## amorphous InGaZnO4 of low density (4.75 g/cm³), In atom (with a share of the trapped electrons; neighbours O at 2.14, 2.14 and 2.18 Å; nearest metal In at 2.96 Å; 1.87 Å from the defect) at an O vacancy (charge 0; the missing O was bonded to 3 In; nearest metals In at 1.9 Å, In at 2.0 Å, In at 3.0 Å, Zn at 3.3 Å and In at 3.6 Å)
r²SCAN results
remark: a learned potential made the glass
s-electron gain inside the atomic sphere vs. the same atom with no defect: 0.13